Computed values

Y8C3NS4 in #166, Va_S (q = 0) center (site 1 of 2), cell size N_atoms = 32
functional: hybrid DFT (HSE06)
DOS near E_F (about ±0.4 eV): 0.161 states/eV per atom

PdNi2Ti in #123
functional: DFT (r2SCAN)
average volume per atom: 12.6 Å³/atom

Cu2HfSc3(110) slab in #123, d_slab = 9.0 Å
functional: r²SCAN+SOC
DOS near E_F (about ±0.2 eV): 1.023 states/eV per atom

Ti3InN in Pm-3m, Zr substituting for Ti, 4.17% Zr
functional: DFT (r2SCAN)
theoretical E_gap (HOMO-LUMO): 0.000 eV

TiSi2 in C2/c
functional: DFT (r2SCAN)
a-axis length: 3.527 angstrom
lattice parameter b: 13.51 angstrom
c lattice constant: 3.566 angstrom

Au3Ag2MgCa in #5
functional: DFT-LDA
DOS near E_F (about ±0.4 eV): 0.321 states/eV per atom

CdPb2O2I2 in #12
functional: DFT-LDA
hole eff. mass (directional harmonic avg.): 1.103 mₑ

Al3InBAs5(11-20) slab in #160, d_slab = 5.9 Å
functional: HISS
VBM depth below vacuum: 5.22 eV

Nb2MoRu9 in P4/mmm, neutral Mo vacancy, 48-atom cell
functional: BEEF-vdW
DOS near E_F (about ±0.4 eV): 1.140 states/eV per atom

hexagonal Ti5Si3, vanadium atom occupying a titanium lattice site (8-fold site), 1-in-30 replacement
functional: DFT (PBEsol)
ΔE_sub: 0.09 eV

GaIn2Hg3Te3I3 in #157
functional: rVV10
electron band mass: 0.13 mₑ

TiCu2Al in Fm-3m, Nb substituting for Cu, 1 in 16
functional: DFT (PBEsol)
ΔE_sub: 1.30 eV

Re2STe3 in #2, two-dimensional structure, 1L
functional: rVV10
remark: doubtful: two programs disagree under rVV10
hole eff. mass (directional harmonic avg.): 1.129 mₑ

L10 AuCu in P4/mmm
functional: PBEsol+D3
DOS near E_F (about ±0.4 eV): 0.256 states/eV per atom

tetragonal SrTiO3 in I4/mcm, Ir substituting for Sr, 1 in 8
functional: r²SCAN+D3(BJ)-ATM
ΔE_sub: 10.97 eV

TaNbC2 in P-3m1, Cl substituting for C (next to 4 Nb and 1 Ta), 1 in 16
functional: DFT (r2SCAN)
remark: doubtful
ΔE_sub: 2.97 eV

RhIr6Mo in #187, Va_Ir (q = 0) center (site 1 of 2), 24 atoms per supercell, pure elements as reference
functional: hybrid DFT (HSE06)
remark: doubtful: it includes the strain energy of another functional's geometry
E_form: 1.92 eV

RuCrMo2N4(11-20) slab in #156, d_slab = 5.6 Å
functional: hybrid DFT (HSE06)
theoretical VBM–CBM gap: 0.00 eV

GaRuMg2(10-10) slab in #194, d_slab = 3.7 Å
functional: r²SCAN+SOC
E_vac − E_F: 3.37 eV

Sn4Pd2Sb in #166
functional: SevenNet-0 (machine-learned potential)
frequency of the lowest Γ-point optical mode (negative values denote imaginary frequencies): 27.06 1/cm

orthorhombic AgCNS in #58, Sn_S center, 1-in-8 replacement
functional: DFT (r2SCAN)
ΔE_sub: 2.22 eV

B2 AlCo in #221, Sb_Co center, 1-in-16 replacement
functional: DFT (r2SCAN)
remark: doubtful: the cells may be in different spin or electronic states, so their differences needn't come from the stated change
a-axis length: 2.878 angstrom
mean distance between the dopant and its 8 nearest neighbours: 2.689 angstrom
relative change in volume per atom: 6.205 %

C15 Cr2Ta
functional: LDA (VWN)
DOS near E_F (about ±0.4 eV): 1.088 states/eV per atom

RhTa(001) slab in #10, d_slab = 11.3 Å
functional: DFT (r2SCAN)
DOS near E_F (about ±0.2 eV): 0.675 states/eV per atom